Simulation summary

crystal; space group; case; theory; remark; result
solution-phase reaction [Ge(C3H2O4)(OH)3(H2O)]⁻ + C3H4O4 ⇌ [Ge(C3H2O4)2(OH)(H2O)]⁻ + 2 H2O in water; -; ligand, in any protonation state: malonate; ωB97M-V/SMD//B3LYP-D4 with no outer waters; not checked against measurements, and ωB97M-V/SMD's mean absolute error on binding constants is 9.3 log units; "log K value for the reaction at 25 °C 5.9; ΔG°_rxn(25 °C) -33.8 kJ/mol"
gaseous BMe3(OMe2); -; name: (dimethyl ether)trimethylboron; ωB97M-V//ωB97X-D3(BJ); -; "C(2p) character of the hole left by vertical ionisation 59 %; B(2p) character of the hole left by vertical ionisation 15 %; H(1s) character of the hole left by vertical ionisation 14 %; O(2p) character of the hole left by vertical ionisation 7 %; root-mean-square orbital radius r_rms of the electron removed by vertical ionization 1.8 Å"
dissociation of adsorbed Al(C2H5)2F into Al(C2H5)2* and F* on Al-terminated NiAl(100); -; -; r²SCAN+rVV10//rev-vdW-DF2; the same calculation in rev-vdW-DF2 missed its lab check; "forward barrier Ea,fwd, referenced to the adsorbed reactant 0.53 eV; Ea,app (from the gas-phase reactant) -1.91 eV"
the gas-phase dissociative electron attachment e⁻ + Si(CH2SiMe3)F3 → SiF3⁻ + CH2SiMe3; -; -; CCSD(T)//ωB97X-D3(BJ); not checked against measurements; thermochemical threshold Eth(0 K) 2.04 eV
breaking by water, helped by NH3, of the Si-Si bond of an edge SiF2-Si on a ten-atom silicon cage capped with H (a (100)-face cluster model of silicon), in aqueous solution; -; 3 extra explicit H2O, [etchant] = 1 M, associative pathway; B3LYP-D4/C-PCM; this method missed its lab check; Gibbs free energy rise ΔG (25 °C, between the two barrier-defining points of ωB97M-V) 43.1 kJ/mol
Al7BN8; Cm; Cr on Al's site, an ordered alloy, on the 4b site with 4 N neighbours at a mean 1.90 Å; DFT-HSE06; this method missed its lab check on levels; "ZPL position for electron capture by a center of charge +1 2.64 eV; relaxation energy for electron capture in charge state +1 1.36 eV; average phonon energy ⟨ħω⟩ for electron trapping at a defect of charge +1 76 meV; lower bound to the Huang-Rhys S factor for electron capture at a centre in charge state +1 18.0; configuration-coordinate crossing-point barrier for electron capture by the +1 charge state 0.30 eV; peak photon energy emitted if electron capture by the +1 charge state is radiative 1.28 eV"
Si–N bond cleavage in Si(OH)3-NHSi(OH)3 (a silicon nitride cluster model) by HF2⁻ with NH4⁺ in aqueous solution; -; with 3 extra water molecules treated explicitly, 1 mol L⁻¹ preassembled etchant, via an associative pathway; B3LYP-D4/C-PCM; "this method missed its lab check; ωB97M-V's Si-N barriers are far below those from measured etch rates"; Gibbs free energy rise ΔG (25 °C, between the two barrier-defining points of ωB97M-V) 46.6 kJ/mol
monoclinic (P21/c) Hf0.5Zr0.5O2 with Se on 6.25% of the anion sites; -; stress-free, one quasi-random Hf16Zr16O60Se4 cell; DFT (LDA); not checked against measurements; energy relative to the polar orthorhombic Pca2_1 phase -79.1 meV per formula unit
clean Rh(111) surface; -; band of the antisymmetric Rh-Si stretch of SiH bonded to Cl and two Rh (one mode per cell) at the reacting site before the step SiH2Cl* → SiH2* + Cl* (earlier: SiH2Cl2 dissociates at its bond to Cl), computational cell 1.0 nm² in area; r²SCAN+rVV10; -; "mean length of the bonds involved in the stretch 2.272 Å; Cartesian interatomic force constant along the bond 9.2 eV/Å²; contribution of the assigned motion to the band 59 %"
acid dissociation [Ti(C2O4)2(H2O)3] ⇌ [Ti(C2O4)2(OH)(H2O)]⁻ + H2O + H⁺ in aqueous solution; -; ligand, in any protonation state: oxalate; ωB97M-V/C-PCM//B3LYP-D4 with no outer waters and a literature proton hydration energy; the same calculation in ωB97M-V/SMD missed its lab check; pK_a at 25 °C -14.1
gas-phase proton-transfer reaction RuCl2(CO)3 + HI → RuClI(CO)3 + HCl; -; -; transition-state theory with Eckart tunneling on CCSD(T)//ωB97X-D3(BJ); "the same calculation in ωB97M-V missed its lab check on rates; in ωB97M-V at 300 °C it's limited by collisions, so only an upper bound; overstated, as the saddle lies below the reactants; its basis overbinds saddles with such heavy atoms, so the barrier is probably too low"; "log10 of the high-pressure-limit rate constant (cm³ molecule⁻¹ s⁻¹) at 100 °C -9.6; log10 of the high-pressure-limit rate constant (cm³ molecule⁻¹ s⁻¹) at 200 °C -9.6; log10 of the high-pressure-limit rate constant (cm³ molecule⁻¹ s⁻¹) at 300 °C -9.5; log10 of the high-pressure-limit rate constant (cm³ molecule⁻¹ s⁻¹) at 400 °C -9.5"
CHCN* → CH* + CN* on the Al/Cu-terminated η2-CuAl(001) surface, indexed with b < c < a; -; -; r²SCAN+rVV10//rev-vdW-DF2; not checked against measurements; reaction energy for separately adsorbed reactants and products 0.56 eV
ZrO2 + 6.25 at.% Ba + 6.25 at.% Mo (cation basis), orthorhombic Pbca, antipolar; -; 0 GPa, Zr28Ba2Mo2O64 quasirandom supercell, single configuration; r²SCAN+rVV10; -; "effective coordination number of O 3.2; average bond length lav of O 2.129 Å"
a-InZnO (In:Zn = 1:2); -; "O atom (bonded to 3 In and 1 Zn; 2.78 Å from the defect) at an O vacancy (charge +2; the missing O was bonded to 5 Zn; nearest metals Zn at 2.0 Å, Zn at 2.1 Å, Zn at 2.1 Å, Zn at 2.5 Å and Zn at 2.5 Å)"; DFT-r2SCAN; "not checked against measurements; a learned potential made the glass; includes a lasting rearrangement of the glass; without the cell's charged background, about 0.2 eV higher per unit of positive charge; with the core hole its sign may differ"; "initial-state O 1s binding energy relative to the average for oxygen in the defect-free film 0.20 eV; ΔEB(O 1s, initial state) with respect to the same site in the defect-free cell -0.04 eV"
amorphous In-Ga oxide (In:Ga = 2:1); -; O atom (bonded to 1 In and 2 Ga at 1.95 to 2.28 Å), defect-free, quenched sample 3; LAK on r²SCAN geometries; "such values missed their lab check; a learned potential made the glass"; ¹⁷O quadrupolar coupling constant C_Q -4.55 MHz
polar orthorhombic (Pca21) HfO2 with S on 1.56% of the anion sites; -; fully relaxed Hf32O63S supercell; DFT (LDA); not checked against measurements; tr(ε∞)/3 5.27
cubic AlSb; No. 216; PKA on the Sb sublattice, PKA coordinated by 4 Al, 144-atom supercell, 0 K, recoil direction [-0.2 -1 -0.57], 29° from the direction to a bonded neighbor, impact parameter 1.3 Å with the Al atom 2.3 Å ahead; r²SCAN molecular dynamics; -; "peak displacement of the struck atom (6.91 eV recoil) 1.81 Å; peak displacement of the struck atom (8.29 eV recoil) 2.08 Å; peak displacement of the struck atom (9.95 eV recoil) 2.38 Å; peak displacement of the struck atom (11.9 eV recoil) 2.75 Å; peak displacement of the struck atom (14.3 eV recoil) 3.20 Å; peak displacement of the struck atom (15.7 eV recoil) 3.39 Å"
short-circuited TiN(111)/Al0.67Sc0.33N(0001)/TiN(111) capacitor with a wurtzite film and Ti-terminated electrodes; -; 8 cation planes thick, ordered alloy with zigzag chains of the rarer cation, rock-salt TiN strained to fit the film, abrupt single-domain model, polarized from bottom to top, with one N vacancy in the layer of cation plane 5 from the bottom, one per 55 Å², neutral cell, planes counted from the interface that the polarization points away from; r²SCAN+rVV10; "not checked against measurements; the electrode is strained by up to 5.6%"; "average cation Bader charge in cation layer 7 2.22 e; average cation Bader charge in cation layer 8 1.70 e"
polar orthorhombic (Pca21) Hf0.25Zr0.75O2 with Sc on 12.5% of the cation sites and compensating vacancies on 3.12% of the O sites; -; stress-free, one quasi-random Zr21Hf7Sc4O62 cell; DFT (LDA); not checked against measurements; "cell length a 5.147 Å; unit-cell dimension along the b axis 5.015 Å; c-axis lattice constant 5.040 Å"
cubic GaP; -; Sn_P center, total magnetic moment 2 μB for q = +1 and 1 μB for q = 0; DFT-HSE06; "the spin is unsure; the carrier changes its orbital on the way; such barriers missed their lab check, and real ones can be far lower"; Marcus activation energy for hole capture by the defect in charge state 0 0.00 eV
gas-phase ion-pair formation e⁻ + SeH(OSiMe3) → SeH⁻ + OSiMe3⁺ (rearranged) + e⁻; -; -; B2GP-PLYP-D3(BJ)//ωB97X-D3(BJ); not checked against measurements; thermochemical threshold Eth(0 K) 6.55 eV
sublimation 1/2 Mg2(thd)2(dmamp)2(s) → MgC17H33NO3(g); -; molecular crystal, sp. gr. P-1, Z(primitive) = 1; rev-vdW-DF2; "this method missed its lab check on differences between like compounds; this functional's sublimation energies depend on the pseudopotentials"; heat of sublimation at 298 K 202.0 kJ/mol
carbon substituted for silicon near the interface of SiO2 with the (11-20) face of 4H-SiC; -; 0.9 Å into the 4H-SiC from interface 1, at a site bonded to 3 C + 1 O, Fermi level at the VBM of 4H-SiC, against graphite and Si; DFT-HSE06; "one site in one model; not checked against measurements"; "defect formation energy in charge state +2 4.86 eV; defect formation energy in charge state +1 4.46 eV; defect formation energy in charge state 0 4.19 eV; defect formation energy in charge state -1 7.29 eV; defect formation energy in charge state -2 10.71 eV"
silicon-rich a-SiN:H ([H] = 13 at.%, cell composition Si52N56H16); -; reaction Si-H + NH3 → Si-NH2 + H2 of one molecule with one Si-H bond, at one 1.49 Å bond picked as typical, with the attacked Si bonded to 1 H, 2 N and 1 Si, and the leaving H to 1 Si, with the molecule beside it, before it reacts; r²SCAN+rVV10; the glass is a bond-switching model; "Si···H separation of the attacked centre and the leaving atom 1.55 Å; interatomic distance from the attacked Si center to the N of the reacting molecule 1.98 Å; distance of the transferred hydrogen atom from the molecule's nitrogen atom 1.02 Å; H–H distance between the leaving and transferred atoms 2.23 Å"